r²SCAN predicts that SrMgIr2Ga2 in P-3m1 has a states at Fermi level with spin-orbit coupling of 0.33 per eV per atom.
r²SCAN predicts that Ta4MnSi3 (tantalum manganese silicide) in I4/mcm, #140 has a states at Fermi level with spin-orbit coupling of 0.30 per eV per atom and a cohesive energy with spin-orbit coupling of 6.49 eV/atom.